r²SCAN predicts that a Mn substitutional on Ir in hexagonal Ca5Ir3O12 (P-62m, #189) (substituted fraction x = 1/6) has a spin polarization near the Fermi level of 17.07 %, a total spin magnetic moment of the cell of 0.857 μB and a largest local magnetic moment (spin contribution) of 2.722 μB.

PET-OMat-S (machine-learned potential) gives trigonal Cs2NaFeH6 (P-3m1, #164) a C44 of 5.69 GPa, a ν_VRH of 0.229, a longitudinal wave velocity of the polycrystalline aggregate of 2.921 km/s, a polycrystalline transverse sound velocity of 1.731 km/s and a Debye temperature derived from elastic moduli of 213.1 K.

PBEsol gives cubic RuCoCuAl (F-43m, #216) a unit cell dimension a of 5.784 angstrom.

r2SCAN+rVV10 gives the (001) surface of ZrCo4Ge6 (I-42m) (12.8 Å film) a surface energy σ of 1.52 J m⁻².

PBEsol predicts that the tetragonal YCo2Ge2(100) surface (P4/nmm, #129) (slab thickness = 8.0 Å) has a work function of 4.19 eV.

HSE06 predicts that Si substituting for S (site 1 of 3) in wurtzite-stannite Cu2ZnGeS4 (Pmn21) (1 in 16) (remark: doubtful: it includes the strain energy of another functional's geometry) has a substitution energy E_sub of 2.94 eV.

r²SCAN gives neutral Co on the Sb site (next to 2 Co) in rhombohedral RhCo3Sb12 (R-3, #148) (32-atom supercell) a maximum change in position of a host atom of 0.295 angstrom.

SevenNet-l3i5 (machine-learned potential) predicts that tetragonal HfTi2C2N (I4mm, #107) has a lowest q = 0 optical phonon frequency ν_opt (minus sign if imaginary) of 157.4 cm^-1.